{"compound": "AgCu₂AsSe₄", "space_group": "I4̄2m", "method": "SevenNet-l3i5 (machine-learned potential)", "formation enthalpy [eV per atom]": -0.13}
{"compound": "ordered HgS₀.₅Se₀.₅", "space_group": "P3m1", "method": "DFT-PBEsol", "cell volume per atom [Å³ per atom]": 27.2}
{"compound": "Mg₆GeO₈", "space_group": "Fm3̄m", "method": "DFT-PBEsol", "incompressibility [GPa]": 145}
{"compound": "C₆H₆BrN", "space_group": "P2₁/m", "system": "under an applied pressure of 1.5 GPa", "method": "r2SCAN+D3(BJ)", "longest N bond length in the first coordination shell [angstrom]": 1.336, "volume change [%]": -9.743}
{"compound": "AlCo3", "space_group": "Pm-3m", "system": "+1.5% biaxial strain in the (001) plane", "method": "PET-OMat-S (machine-learned potential)", "cell volume per atom [Å³ per atom]": 11.4}
{"compound": "NaCuBi₂O₂S₂", "space_group": "P4̄m2", "method": "GW (G0W0 from r2SCAN)", "calculated Eg (direct) [eV]": 1.440, "median energy of optical transitions [eV]": 5.213}
{"compound": "iron(III) sulfide", "space_group": "P2₁/m", "method": "DFT-PBEsol", "formation enthalpy [eV per atom]": -0.55}
{"compound": "Na₂AgTlF₆", "space_group": "R3", "system": "-3% (112̄0) biaxial strain", "method": "DFT (LDA)", "calculated Eg (direct) [eV]": 0.933}